DFT results

Within r²SCAN, Sr4MgPd in F-43m is found to have a mean atomic volume of 38.1 Å^3/atom.
Within Boltzmann transport at a constant relaxation time (r²SCAN's bands fitted to HSE06's, with spin-orbit coupling), Ba2Sr4Ge3N4 in Ccce (temperature: 300, bands: hse06, doping: 20) is found to have a Seebeck coefficient at 300 K and an electron concentration of 10²⁰ cm⁻³ in the constant relaxation time approximation of -32 μV/K, an electron m*_cond at n = 10²⁰ cm⁻³ and 300 K of 3.71 m₀, an n-type Nv*K* at 300 K and a carrier density of 10²⁰ cm⁻³ of 1.2, a maximum n-type power factor at 300 K (τ = 10 fs) of 7.3 μW/(cm K²), a (S²σ)_max for electron doping along the highest-PF axis (CRTA, τ = 10 fs, T = 300 K) of 14.3 μW/(cm K²) and an n-type PF_best/PF_worst at 300 K and the optimal doping for the best axis of 5.2.